DFT results

an isolated slab with 5 metal-atom layers built from bulk ferroelectric Pca21 Hf0.5Zr0.5O2 in the (111) orientation (polar axis c, Hf and Zr in alternate planes, with 1 × (O replaced by N on the positive face and O replaced by F on the negative face) per 45 Å² cell) was studied in r2SCAN+rVV10 (remark: not checked against measurements; the k-mesh can miss a band edge), where its ionization potential E_vac − E_VBM at the positively polarized surface equals 6.71 eV, its ionisation potential at the negatively polarised face equals 6.97 eV, its electron affinity of the positive polar surface equals 2.49 eV, its E_vac − E_CBM at the negative polar face equals 2.75 eV and its calculated energy gap (counting any surface states) equals 4.22 eV. a free-standing α-Ga2O3(01-12) thin film (corundum, R-3c, 8 cation layers) (indexing cell 5.0 Å × 5.0 Å × 13.4 Å, H2O uptake of 1 per 27 Å² per side) was studied in r2SCAN+rVV10 (remark: the same calculation in HSE06 missed its lab check; sensitive to the arrangement of H; the k-mesh can miss a band edge), where its IP (bulk VBM, average of both sides) equals 7.07 eV. Within one-shot HSE06 on r2SCAN+rVV10 orbitals and geometries, a substrate-free TiO2 film (tetragonal rutile, P42/mnm) with (100) orientation and 6 layers of cations (under +2% biaxial strain, clean surfaces) (remark: not checked against measurements; the k-mesh can miss a band edge) is found to have an E_vac − E_VBM averaged over both surfaces of 8.51 eV. free-standing wz-ZnO(0001) (bulk space group P6_3mc, thickness of 2 cation layers) (2×2 supercell, 2 OH⁻ adsorbed on the positive surface and as many H⁺ on the negative surface per 36 Å² cell) was studied in HSE06 on r2SCAN+rVV10 geometries (remark: not checked against measurements; sensitive to the arrangement of H; the k-mesh can miss a band edge), where its ionization potential E_vac − E_VBM at the positively polarized surface equals 4.87 eV, its ionisation potential at the negatively polarised face equals 5.96 eV, its electron affinity of the positive polar surface equals 1.85 eV, its E_vac − E_CBM at the negative polar face equals 2.93 eV and its calculated energy gap (counting any surface states) equals 3.02 eV. Within r2SCAN+rVV10, an isolated slab with 10 metal-atom layers built from bulk ferroelectric Pca21 ZrO2 in the (111) orientation (c-axis polarization, 46 Å² cell, 4 H2O added to each surface, 1 H⁺ relocated from the positively poled to the negatively poled surface) (remark: not checked against measurements; some molecules are loosely bound and turn easily; sensitive to the arrangement of H; the k-mesh can miss a band edge) is found to have an ionization potential E_vac − E_VBM at the positively polarized surface of 6.31 eV, an ionisation potential at the negatively polarised face of 5.26 eV, an electron affinity of the positive polar surface of 2.04 eV, an E_vac − E_CBM at the negative polar face of 0.99 eV and a calculated energy gap (counting any surface states) of 4.28 eV. Within r2SCAN+rVV10, an isolated slab with 6 metal-atom layers built from bulk ferroelectric Pca21 HfO2 in the (001) orientation (polar axis [001], (1×2) surface cell of 52 Å² with 2 × (OH⁻ adsorbed on the P+ surface, H⁺ on the P− surface) and 2 Nd_Hf + 1 V_O, dopants at the slab center) (remark: not checked against measurements; the doped film is only metastable; sensitive to the arrangement of H; the k-mesh can miss a band edge; 4f levels left out) is found to have an ionization potential E_vac − E_VBM at the positively polarized surface of 6.58 eV, an ionisation potential at the negatively polarised face of 7.00 eV, an electron affinity of the positive polar surface of 2.35 eV, an E_vac − E_CBM at the negative polar face of 2.77 eV and a calculated energy gap (counting any surface states) of 4.23 eV. Within r2SCAN+rVV10, a free-standing (110) film of 8 cation layers cut from polar orthorhombic (Pca21) HfO2 (polar axis c, with 3 × (O replaced by 2 F) on each face per 36 Å² cell) (remark: not checked against measurements; it may have no barrier to the lower form; only metastable; the k-mesh can miss a band edge) is found to have an E_vac − E_VBM averaged over both surfaces of 9.96 eV, an E_vac − E_CBM averaged over both faces of 4.96 eV and a calculated energy gap (counting any surface states) of 5.01 eV. a substrate-free GeO2 film (tetragonal rutile, P42/mnm) with (001) orientation and 16 layers of cations (bare surfaces) was studied in one-shot HSE06 on r2SCAN+rVV10 orbitals and geometries (remark: this method missed its lab check; the k-mesh can miss a band edge), where its IP (bulk VBM, average of both sides) equals 8.02 eV.